With PBEsol, we obtain for SrRh6SiAs3 (P-6m2, no. 187) a DOS within ~0.4 eV of E_F of 0.442 states/eV per atom.

Calculations on TiRhPdGa (I-4m2) with r2SCAN yield an a-axis length of 3.983 Å and a lattice constant c of 7.250 Å.

Calculations on a neutral Nb-on-Ta antisite in TiTa2NbC4 (P4/mmm) (32-atom cell) with PBEsol yield a DOS within ~0.4 eV of E_F of 0.319 states/eV per atom.

With HSE06, we obtain for the (110) surface plane of nickel diphosphate (C2/m, no. 12) (film thickness 9.9 Å) (remark: not the ground state) a largest atomic spin magnetic moment of 1.786 μB.

Calculations on a neutral Y-on-Hf antisite (Y_{Hf}) in YHfSb (P4/nmm, no. 129) (24-atom simulation cell, with respect to the elemental phases) with PBEsol yield a formation energy E_f of 0.07 eV.

Calculations on a neutral Ag interstitial (Ag_{i}) in Sr5Ag3 (Fmmm, no. 69) (strontium-rich, 32 atoms/cell) with HSE06 (remark: doubtful: it includes the strain energy of another functional's geometry) yield a formation energy E_f of 1.08 eV.

With MS-PBEl, we obtain for a neutral vacant In site (Va_{In}) in Pt5InGe (P4/mmm, no. 123) (calculated in a cell of 28 atoms) a DOS within ~0.4 eV of E_F of 0.669 states/eV per atom.

With HSE06, we obtain for a neutral Cu interstitial defect (Cu_{i}) in KMnSbCl6 (P312, no. 149) (calculated in a cell of 27 atoms) a computed highest occupied to lowest unoccupied eigenvalue gap of 1.680 eV, a M_tot per cell of 14 μB and a largest atomic spin magnetic moment of 4.568 μB.

Calculations on rocksalt tin monotelluride (Fm-3m, no. 225) with LDA yield a computed highest occupied to lowest unoccupied eigenvalue gap of 0.024 eV.

With HSE06, we obtain for an Al dopant on a Ni site (Al_{Ni}) (site 1 of 2) in Zr2Ni2P3 (P-1, no. 2) (substituted fraction x = 1/8) (remark: doubtful: it includes the strain energy of another functional's geometry) a ΔE_sub of 0.75 eV.

With HSE06, we obtain for an ultrathin sheet of SnGeO3 (R-3, no. 148) (2-layer stack) a CBM depth below vacuum of 2.27 eV.

With vdW-DF-cx, we obtain for a neutral vacant Pd site (Va_{Pd}) (9-fold site) in Ca3Pd4Bi2 (C2/m, no. 12) (36-atom simulation cell, with respect to the elemental phases) (remark: doubtful: it includes the strain energy of another functional's geometry) a formation energy E_f of 0.90 eV.

Calculations on a neutral Li interstitial in Rb2PtAs2 (C2/c) (30-atom cell) with DD-r2SCANH yield a computed largest energy gap near the Fermi level of 1.069 eV, a computed highest occupied to lowest unoccupied eigenvalue gap of 1.069 eV, a M_tot per cell of 1 μB and a largest atomic spin magnetic moment of 0.204 μB.

Calculations on the (101) surface plane of Sc3RhCo2 (P4/mmm, no. 123) (film thickness 11.8 Å) with HSE06 yield a net spin moment of 0.17 μB per atom.

With r2SCAN, we obtain for the (101) surface plane of NiCu4Al5 (P4/mmm, no. 123) (film thickness 8.7 Å) (remark: doubtful) a DOS within ~0.2 eV of E_F of 0.266 states/eV per atom.

With LDA, we obtain for a Se dopant on an O site (Se_{O}) (site 2 of 4) in Ga2GeO5 (Pnnm, no. 58) (substituted fraction x = 1/20) (remark: doubtful: it includes the strain energy of another functional's geometry) a ΔE_sub of 4.25 eV.

With HSE06, we obtain for F substituting for N in Nb2WCN2 (P-6m2) (1 in 8) a ΔE_sub of 2.14 eV.

With MACE-MPA-0 (machine-learned potential), we obtain for ScGeSe (P4/nmm, no. 129) a B_0 of 66 GPa.

Calculations on a thin film exposing the (10-11) face of MgAg3Ga3 (~13 Å thick, indexed on the ordered crystal's axes, outermost Ag replaced by Cu) with PBEsol yield a mean nearest-neighbour (NN) spacing of 2.561 Å, a vertical distance between the top and bottom atoms of 9.602 Å and a distance from a substituted site to the nearest host atom in the film of 2.417 Å.

Calculations on ZrCo2Ni4 (I4/mmm, no. 139) with r2SCAN yield a net spin moment of 0.65 μB per atom.

With r2SCAN+SOC, we obtain for the (101) surface plane of ZrNb2N (P4/nmm, no. 129) (film thickness 9.4 Å) a computed E_gap of 0.00 eV.

With r2SCAN, we obtain for a Hf dopant on an Y site (Hf_{Y}) in LaYSeS (R3m, no. 160) (substituted fraction x = 1/7) an a-axis length of 4.066 Å, a lattice constant c of 20.40 Å, a mean distance between the dopant and its 6 nearest neighbours of 2.733 Å and a volume change per atom of -1.435 %.

Calculations on the (100) surface of InP (P42/mnm) (10.8 Å film) with r2SCAN+D3(BJ)-ATM yield a γ_surf of 0.56 J/m2. In experiments on InP (F-43m), the surface energy is 0.86 J/m² ((110) face, fracture surface energy).

Calculations on the (0001) surface plane of Fe2Co2Al (R-3m, no. 166) (film thickness 8.3 Å) with PBEsol yield a γ_surf of 2.79 J/m2.

With r2SCAN, we obtain for a neutral P interstitial (P_{i}) in RbVP2S7 (C2, no. 5) (calculated in a cell of 33 atoms) a M_tot per cell of 5 μB and a largest atomic spin magnetic moment of 1.791 μB.

With HSE06+D3(BJ), we obtain for an ultrathin sheet of Hf2TaSSe5 (Cm, no. 8) (2-layer stack) a DOS within ~0.2 eV of E_F of 0.259 states/eV per atom.

With r2SCAN, we obtain for the (10-10) surface plane of thallium cobalt trichloride (P63/mmc, no. 194) (film thickness 5.9 Å) an ionization energy of 5.87 eV.

With HSE06, we obtain for a Se dopant on an O site (Se_{O}) (site 3 of 3) in lutetium pyrosilicate (C2/m, no. 12) (substituted fraction x = 1/28) a ΔE_sub of 5.12 eV.

Calculations on a N dopant on a S site (N_{S}) in Ba3Cr2S6 (R-3c, no. 167) (substituted fraction x = 1/24) with r2SCAN+rVV10 (remark: not the ground state) yield a ΔE_sub of 2.79 eV.

Calculations on an Au dopant on a Hg site (Au_{Hg}) (site 1 of 2) in ordered Hg0.5Zn0.5Te (P2, no. 3) (substituted fraction x = 1/6) with PBEsol yield a computed highest occupied to lowest unoccupied eigenvalue gap of 0.000 eV.

Calculations on Pt8Pd (I4/mmm, no. 139) with PBEsol yield a lowest ω_opt(Γ) (< 0 if imaginary) of 104.7 cm^-1.

With HSE06, we obtain for the (11-20) surface plane of HfTi3C2N2 (R3m, no. 160) (film thickness 4.6 Å) a DOS within ~0.2 eV of E_F of 0.224 states/eV per atom.